We ran Boltzmann equation in r²SCAN+U on Ni₄Ta₂O₉ (space group P-3c1, No. 165) (remark: without scattering by spins) and found that its ratio of maximum to minimum directional lattice thermal conductivity at 600 K from the Boltzmann transport equation with r2SCAN+U is 1.04, its lattice thermal conductivity along the least conductive direction at 600 K (BTE, r2SCAN+U) is 3.87 W/m·K and its κ_l,avg at T = 600 K from r²SCAN+U is 3.98 W/m·K.